First-principles data

Compound  Symmetry  Case  observed  Method  Remark  Result
Mg3BN3 (magnesium boron nitride)  P4/mmm  +1.5% biaxial strain in the (100) plane  -  evGW@r²SCAN  -  computed E_g^dir 2.292 eV
Hg8S3Se4Te  P4/mmm  -  -  TM  doubtful: it includes the strain energy of another functional's geometry  formation energy per atom -0.05 eV per atom
KTlBr2  R-3m  on the lattice of KTlI2  -  DFT-PBEsol  -  computed E_g^dir 3.206 eV
Ba2CuO3  Immm  +1.2% uniaxial strain along [010]  -  DFT-r2SCAN  -  mean atomic volume 17.1 A^3/atom
A15 Zr3Au  Pm-3n  +3% biaxial strain in the (111) plane  unstrained Zr3Au (Pm-3n): band gap = 0 eV (a metal, no gap)  DFT-HSE06  -  computed E_g 0.00 eV
Ba2Au4Zn3Ga  P-4m2  +3% biaxial strain in the (001) plane  -  DFT-r2SCAN  doubtful  strain energy E_s 7.539 meV atom⁻¹
Cs2LiRhF6  Fm-3m  -  -  DFT-r2SCAN  -  mean atomic volume 15.6 A^3/atom
Ga4AlAsP4  Imm2  -  -  PET-OMat-S (machine-learned potential)  -  min. optical phonon freq. at Γ (imag. as negative) 67.67 cm^-1
C40 vanadium disilicide  P6_222  -0.5% biaxial strain in the (11-20) plane  -  DFT-PBEsol  -  density of electronic states g(E) within roughly 0.2 eV on either side of the Fermi level 0.580 states/eV per atom; strain energy E_s 0.933 meV atom⁻¹; mean in-plane stress σ_∥ (positive = tensile) -2.488 GPa
VMnFe4  F-43m  -  -  PET-OMat-S (machine-learned potential)  -  min. optical phonon freq. at Γ (imag. as negative) 114.6 cm^-1
AgSbTe2 (silver antimony telluride)  Amm2  -  AgSbTe2 (rocksalt, Fm-3m): band gap = 0.01 eV  sX-LDA  -  computed E_g 0.00 eV
Nb2MnFeIr2Al2  P-4m2  -  -  DFT-HSE06  doubtful: the cell isn't fully relaxed  computed E_g 0.00 eV
SnHfO4  Cc  -  -  DFT-r2SCAN  -  computed E_g^dir 4.453 eV
Ge2Sn3C3  Pm  -0.75% uniaxial strain along [100]  -  DFT-HSE06  -  density of electronic states g(E) within roughly 0.2 eV on either side of the Fermi level 0.019 states/eV per atom
Sn2Ge2SSe3  I4/mmm  at 4 GPa  -  DFT-r2SCAN  -  volume change -5.803 %
In2MoWN6  R3  -  -  mBEEF  -  strong-absorption onset (α = 10 μm⁻¹) 2.212 eV; R(589 nm) 38.44 %; index of refraction at 589 nm 4.251; extinction coefficient k at 589 nm 0.217; index of refraction at 193 nm 2.138; extinction coefficient k at 193 nm 1.573
TaMoIrRh  Pmmm  on the lattice of WMoIrRh  -  DFT-r2SCAN  -  Θ_D (elastic) 406.2 K
ScAl2Ga2N5  I-4m2  -  -  DFT-r2SCAN  -  CBM effective mass 0.58 m_0
HfZrAg  P4/nmm  -  -  DFT-r2SCAN  -  elastic constant C33 147.1 GPa; elastic constant C44 66.65 GPa; Hill-averaged Poisson ratio 0.317; longitudinal sound velocity v_l (polycrystalline) 4.213 km/s; aggregate shear-wave velocity V_S 2.181 km/s; Θ_D (elastic) 264.3 K
TaPdHg2  P4/mmm  on the lattice of ZrPdHg2  -  AM05  doubtful  Fermi-surface average of v_F 3.263 10⁵ m/s
Cu4CdHgCl8  Amm2  on the lattice of Cu4CdHgBr8  -  GFN1-xTB (tight binding)  -  computed E_g 2.06 eV
Pd4SiGe3  Pmm2  -  -  DFT-r2SCAN  -  density of electronic states g(E) within roughly 0.2 eV on either side of the Fermi level 0.652 states/eV per atom
CdSnTe2  P4/mmm  on the lattice of PbSnTe2  -  DFT-r2SCAN  -  elastic constant C13 12.80 GPa; elastic constant C33 56.25 GPa; elastic constant C44 16.74 GPa; Hill-averaged Poisson ratio 0.226; longitudinal sound velocity v_l (polycrystalline) 2.943 km/s; aggregate shear-wave velocity V_S 1.750 km/s
La2Cu2ZnCd  P-3m1  -  -  r²SCAN+rVV10  -  mean atomic volume 22.3 A^3/atom